Calculated properties

monoclinic Al5GaPAs2Sb3 (space group Cm, #8)
functional: mBEEF
remark: doubtful: it includes the strain energy of another functional's geometry
heat of formation: -0.42 eV atom⁻¹

HfTiN2 (space group P63/mmc), neutral N interstitial, 32-atom cell, from the pure elements
functional: r²SCAN
energy of formation: 3.70 eV

MgGeP2 (space group Fdd2)
functional: GGA-PBEsol
computed bandgap: 1.29 eV
lab value: MgGeP2 (sphalerite, F-43m): band gap = 2.0 eV

monoclinic calcium metavanadate (CaV2O6) (space group C2/m, #12)
functional: GGA-PBEsol
computed largest gap near EF: 2.743 eV
computed HOMO-LUMO energy gap ΔEHL: 2.743 eV